First-principles data

crystal; symmetry; case; functional; remark; result; experimental value
2H-AuAlO2; P63/mmc; (10-10) surface, 12.7 Å film; GGA-PBE; -; "mean nearest-neighbor separation 1.971 angstrom; distance between the top and bottom atomic planes of the slab 12.03 angstrom; shortest nearest-neighbor distance 1.847 angstrom"; -
GaBi; -; (110)-oriented film, about 11 Å thick; PBE+D3(BJ); -; work function 3.82 eV; -
ScHgGaO4; R3m; -; GGA-PBEsol; -; formation energy from the elements -2.02 eV per atom; -
In4AlP2As3; R3m; (11-20) surface, 6.4 Å film; r²SCAN; -; E_vac − E_VBM 5.37 eV; -
AlIn2GaO6; R3; -; MACE-MPA-0 (machine-learned potential); -; "G_VRH 79.49 GPa; E_Hill 207.9 GPa; elastic stiffness coefficient c11 314.4 GPa; elastic stiffness coefficient c12 152.3 GPa; elastic stiffness coefficient c13 109.7 GPa; elastic stiffness coefficient c33 262.9 GPa"; -
orthorhombic MgSiN2; -; -; PBE+D3; -; formation energy from the elements -1.27 eV per atom; -
cuprite Cu2O; -; substitutional cadmium on the copper site, 1 in 16; GGA-PBE; doubtful; "net magnetic moment of the simulation cell (spin only) 0.000 μB; largest on-site spin moment 0.000 μB"; -
Lu2TaNbO8; Immm; -; r²SCAN; doubtful: the cell and its end members may not have kept one structure; enthalpy of mixing ΔH_mix from the Cmmm end members LuTaO4 and LuNbO4 -0.078 meV/atom; -
CdZn2S3; I-4m2; substitutional chlorine on the sulfur site (next to 2 Cd and 2 Zn), 1 in 15; r²SCAN; -; "unit-cell parameter a 3.923 angstrom; lattice parameter c 17.02 angstrom; average distance from the impurity site to the 4 nearest atoms 2.642 angstrom; volumetric strain based on volume per atom 2.166 %"; -
ZrNbC2; R-3m; (11-20) surface, 6.4 Å film; optB88-vdW; -; computed Eg 0.00 eV; -
h-MgO; P63/mmc; (10-10) surface, 12.1 Å film; PET-OMAD-S (machine-learned potential); -; surface energy per unit area 1.17 J m⁻²; MgO (Fm-3m): mean surface energy = 1.04 J/m² (powder, smoke particles, heat of solution)
(100) ScTaO4 surface; I-4m2; 3.9 Å film; GGA-PBE; -; electron affinity χ 3.24 eV; -